Computed values

According to transition-state theory on optB88-vdW//r2SCAN+rVV10, H2 adsorbed on amorphous SiO2 with 4.1 OH per nm², carrying the product of O-H* + Mo(PhEt)2 → O-Mo(PhEt)(PhEt·H)* (1.45 nm² cell) (remark: not checked against measurements; one patch of a glass that a learned potential made; the precursor's own reaction is doubtful; the slab has a lower form) has an Arrhenius activation energy for molecular desorption (250 °C) of 0.01 eV, a log10 of the first-order rate constant for molecular desorption in s⁻¹ at 150 °C of 12.7, a log10 of the first-order rate constant for molecular desorption in s⁻¹ at 250 °C of 12.7, a log10 of the first-order rate constant for molecular desorption in s⁻¹ at 350 °C of 12.7 and a log10 of the first-order rate constant for molecular desorption in s⁻¹ at 450 °C of 12.7. At the r2SCAN meta-GGA level, an O atom (bonded to 1 In, 2 Ga and 1 Zn; 2.61 Å from the defect) at an O vacancy holding two H (charge +2; as one H on metal and a hydroxyl; the missing O was bonded to 3 In and 1 Zn; nearest metals In at 2.1 Å, In at 2.1 Å, In at 2.6 Å, Zn at 2.7 Å and Ga at 3.2 Å) in amorphous phase of InGaZnO4 (3 K/ps quench) (remark: not checked against measurements; a learned potential made the glass; without the cell's charged background, about 0.2 eV higher per unit of positive charge; with the core hole its sign may differ) shows an initial-state contribution to the O 1s binding energy shift from the average over O atoms in the defect-free film of 0.46 eV and a ΔEB(O 1s, initial state) with respect to the same site in the defect-free cell of 0.40 eV. According to r2SCAN meta-GGA, aluminum(III) oxide (space group R-3c) (corundum structure, equibiaxial tensile strain in the (0001) plane, out-of-plane stress relaxed) has a perpendicular strain ε⊥ at an in-plane biaxial strain of 0.8% of -0.4 %, a perpendicular strain ε⊥ at an in-plane biaxial strain of 2% of -0.9 %, a perpendicular strain ε⊥ at an in-plane biaxial strain of 4% of -1.8 %, a perpendicular strain ε⊥ at an in-plane biaxial strain of 6% of -2.6 %, a perpendicular strain ε⊥ at an in-plane biaxial strain of 8% of -3.4 % and a perpendicular strain ε⊥ at an in-plane biaxial strain of 10% of -4.1 %. According to HSE06-D3(BJ)//r2SCAN+rVV10 with a ωB97M-V cluster correction, the etch step (*Si)2(*SiCl)Si• + IF5(g) → (*Si)2(*SiCl)SiF + IF4(g) (the dangling bond taking F from IF5) on Cl-terminated Si(100)-(2×1), one Cl per dimer atom (1.18 nm² surface cell) (remark: not checked against measurements) has an adsorption energy before reaction (negative if bound) of -0.27 eV and a reaction energy ΔE = E(separated products) − E(separated reactants) of -1.81 eV.